First-principles data

With HSE06, we obtain for Ag2Zn3MgF10 in Cm a density ρ of 4.921 g/cc, a nearest-neighbor distance averaged over all atoms of 2.062 Å, a unit-cell edge length a of 10.53 Å, a cell parameter along the b axis of 3.938 Å, a c-axis lattice parameter of 10.19 Å and a cell angle beta (conventional cell) of 90.23 °.

Calculations on WVMo2Se8 in Cm with rev-vdW-DF2 yield a density ρ of 7.258 g/cc, a nearest-neighbor distance averaged over all atoms of 2.518 Å, a unit-cell edge length a of 12.84 Å, a cell parameter along the b axis of 3.313 Å, a c-axis lattice parameter of 11.52 Å and a cell angle beta (conventional cell) of 98.67 °.

Calculations on Be4LiNa3Sb4 in I4mm with HSE06 yield a density ρ of 3.974 g/cc, a nearest-neighbor distance averaged over all atoms of 2.708 Å, a unit-cell edge length a of 5.850 Å, a c-axis lattice parameter of 14.63 Å, an average distance from Na to its 9 nearest neighbors of 3.228 Å and an average distance from Li to its 9 nearest neighbors of 2.947 Å.

With r2SCAN, we obtain for Al3In9P2Sb10 in Cm a density ρ of 5.192 g/cc, a nearest-neighbor distance averaged over all atoms of 2.653 Å, a unit-cell edge length a of 12.64 Å, a cell parameter along the b axis of 8.991 Å, a c-axis lattice parameter of 13.48 Å and a cell angle beta (conventional cell) of 90.01 °.